PBEsol run on Ga₃PtRu₂ (#123), manganese substitutional on ruthenium, 1 in 8 finished: electronic DOS in a window of about ±0.4 eV centered on the Fermi energy = 0.415 states/eV per atom, spin polarisation in the vicinity of the Fermi level = -15.88 %, net spin magnetic moment per cell = 3.158 μB, maximum atom-resolved spin moment = 2.874 μB